trigonal ScGeIO6 in #149 was studied in WC (remark: doubtful: it relaxed to a cell whose proportions differ from the given one's by over 8%), where its hole conductivity effective mass (directional harmonic mean) equals 1.155 m₀.

Within GGA-PBEsol, triclinic CsB3S5 in #1 (uniaxially strained by -1.5% along [100]) (remark: doubtful) is found to have a hole conductivity effective mass (directional harmonic mean) of 1.808 m₀.